Calculated properties

Calculations on an O atom (bonded to 1 In, 1 Ga and 2 Zn at 1.87 to 2.24 Å) in a-InGaZnO4 at a low density of 5.24 g/cm³ (pristine structure from quench run 8) with LAK on r2SCAN geometries (remark: such values missed their lab check; a learned potential made the glass) yield a ¹⁷O quadrupolar coupling constant C_Q of -2.47 MHz.